First-principles data

ordered Mg0.5Hg0.5GaAlS3Se (space group P1, no. 1) by LAK (remark: doubtful: it includes the strain energy of another functional's geometry) => ΔH_mix relative to HgGaAlS3Se (P1) and MgGaAlS3Se (P1) 1.117 meV atom⁻¹